DFT results

SrAg3AlGa (space group #194)
functional: DFT-LDA
remark: doubtful
density of states within about 0.4 eV of the Fermi level: 0.438 states/eV per atom

In2Ga2PSbN2 (space group #6)
functional: PBEsol+D3(BJ)
density of states within about 0.4 eV of the Fermi level: 0.124 states/eV per atom

Sr2CaAu3Si6 (space group #12)
functional: r2SCAN meta-GGA
density of states within about 0.4 eV of the Fermi level: 0.238 states/eV per atom

TiPtGe (space group #187)
functional: HSE06 hybrid DFT
density of states within about 0.4 eV of the Fermi level: 0.298 states/eV per atom

PtAu (space group #123), 1 + 1 superlattice
functional: DFT (PBEsol)
density of states within about 0.4 eV of the Fermi level: 0.974 states/eV per atom
Drude plasma energy (mean over directions): 6.954 eV
Drude plasma energy (in the basal plane): 7.114 eV
Drude plasma energy (along c): 6.623 eV
resistivity times mean free path, ρλ (mean over directions): 7.380 10⁻¹⁶ Ω m²
resistivity times mean free path, ρλ (in the basal plane): 6.866 10⁻¹⁶ Ω m²

KTiF2BrCl (space group #139)
functional: r2SCAN meta-GGA
remark: doubtful: the run may have ended in a false, metastable or unconverged electronic or spin state
density of states within about 0.4 eV of the Fermi level: 0.366 states/eV per atom
highest zone-centre vibration of the computed cell: 531.5 cm⁻¹

CdB2 (space group P6/mmm)
functional: r2SCAN+D4
density of states within about 0.4 eV of the Fermi level: 0.219 states/eV per atom

CaIn4BiSb (space group #8)
functional: r2SCAN meta-GGA
remark: doubtful: it relaxed to a cell whose proportions differ from the given one's by over 8%
density of states within about 0.4 eV of the Fermi level: 0.468 states/eV per atom
shear modulus (Hill average): 10.05 GPa
Young's modulus (Hill average): 27.56 GPa
highest zone-centre vibration of the computed cell: 172.5 cm⁻¹
energy of mixing from CaIn4Bi2 and CaIn4Sb2 in the C2/m structure: 3.406 meV/atom
Poisson's ratio (Hill average): 0.372

La2PtAg3 (space group #25)
functional: DFT (PBEsol)
density of states within about 0.4 eV of the Fermi level: 0.670 states/eV per atom
highest zone-centre vibration of the computed cell: 172.5 cm⁻¹

TiMo2Ga9 (space group #69)
functional: DFT (PBEsol)
density of states within about 0.4 eV of the Fermi level: 0.415 states/eV per atom

Ag5Pt (space group #47)
functional: DFT (PBEsol)
density of states within about 0.4 eV of the Fermi level: 0.320 states/eV per atom

LiO3 (space group Imm2)
functional: DFT (PBEsol)
density of states within about 0.4 eV of the Fermi level: 0.201 states/eV per atom